Calculated properties

| Compound | System | Theory | Remark | Result |
|---|---|---|---|---|
| CF2 adsorbed on amorphous HfO2 with 6.7 F per nm² | coverage 0.84 per nm², intact | HSE06-D3//r2SCAN+rVV10 | not checked against measurements; one small patch, and a learned potential made the glass; the surface is metastable, as it has a lower form; at best metastable, as a reacted form is lower in r2SCAN+rVV10; a bond of the surface opens | adsorption energy, defined as E(adsorbate/surface) − E(surface) − E(free adsorbate) -1.44 eV |
| bare, step-free CsCl-type ScAl(100) surface with Al as the terminating layer | primitive in-plane cell | r2SCAN + Boltzmann transport | this method missed its lab check on pure metals | 1 - p (0 for a specular surface) 0.026; Δρ·d per surface, thick-film limit 0.94 μΩ cm nm; drift-momentum loss fraction 1 − p on electron scattering, as calculated before relaxation (specular = 0) 0.097; resistivity increase due to surface scattering times film thickness, per surface, for thick films with specularity set to zero 35.80 μΩ cm nm |
| trimethylsilyl chloride on clean Cu(100) | 0.99 intact molecules per nm² | r2SCAN+rVV10 | - | E<sub>def</sub>,surf 0.02 eV; adsorbate distortion energy 0.03 eV; adsorbate-surface interaction energy relative to the deformed fragments -0.70 eV; nonlocal dispersion component of E<sub>ads</sub> -0.38 eV |
| amorphous oxide with a metal composition of In:Ga:Zn = 2:1:1 | Zn atom (bonded to 4 O; 3.74 Å from the defect) at an O vacancy holding two H (charge +2; as one H on metal and a hydroxyl; the missing O was bonded to 1 In, 1 Ga and 1 Zn; nearest metals Ga at 1.8 Å, Zn at 2.1 Å, In at 2.1 Å, Ga at 3.0 Å and Zn at 3.6 Å) | r²SCAN | not checked against measurements; a learned potential made the glass; includes a lasting rearrangement of the glass; without the cell's charged background, about 0.2 eV higher per unit of positive charge; with the core hole its sign may differ | ΔE<sub>B</sub>(Zn 1s, initial state) with respect to the pristine-film Zn average -0.12 eV; initial-state Zn 1s core-level binding energy shift relative to the same atom in the defect-free structure 0.05 eV |
| beta-trisilicon tetranitride | O<sub>i</sub>–H<sub>i</sub> pair, total magnetic moment 1 μB for q = 0 and 0 μB for q = -1, metastable configuration at q = -1 | HSE | one charge is never the lowest (negative U); from an extrapolated curve; such barriers missed their lab check, and real ones can be far lower | Marcus barrier for electron capture in charge state 0 1.69 eV; classical activation energy for hole capture at charge -1, from the CC diagram 0.00 eV; Marcus barrier for hole capture in charge state -1 0.00 eV |
| the gas-phase dissociative ionization e⁻ + IrCp(CO)(SMe2) → Ir(CO)(SMe2) + Cp⁺ + 2 e⁻ | - | r2SCAN-D4//ωB97X-D3(BJ) | not checked against measurements | 0 K thermochemical threshold energy 11.70 eV |
| gaseous GaMe3 | name: trimethylgallium (TMGa) | ωB97X-D3(BJ) | - | distance between the central Ga atom and a coordinating C atom 1.972 Å; C–Ga–C valence angle 120 degrees |
| wurtzite Al0.67Sc0.33N with Ga on 8.33% of the cation sites | (0001) film at +3% biaxial strain, one quasi-random Al28Sc16Ga4N48 cell | r²SCAN | the same calculation in r2SCAN+rVV10 missed its lab check | kt2 (electromechanical coupling) 35.9 % |